{"compound": "amorphous SiOCN (hydrogen content 11 at.%, cell composition Si40O40N18C10H14)", "system": "reaction Si-N + HCl → Si-Cl + H-N of one molecule with one Si-N bond, for one 1.69 Å bond between the attacked Si (bound to 2 O, 2 N) and the leaving N (bound to 1 H, 2 Si, at 117° and 135° to the bond), selected for a low-energy transition state", "method": "PBE0-D3(BJ) on r2SCAN+rVV10 geometries", "remark": "the same calculation in r2SCAN+rVV10 missed its lab check on reaction energies; the glass is a bond-switching model; the attacked bond doesn't fully break", "ΔE_rxn (vs. free molecule + empty glass, negative = favourable) [eV]": -0.53}
{"compound": "Al(CH3CH(CH2)CH3)Cl2* → AlCl2* + CH3CH(CH2)CH3* on Al3Sc(111) (mixed Al/Sc termination)", "method": "r2SCAN+rVV10//rev-vdW-DF2", "remark": "this method puts whole depositions too far uphill", "ΔE of reaction with adsorbates at infinite separation [eV]": 0.23}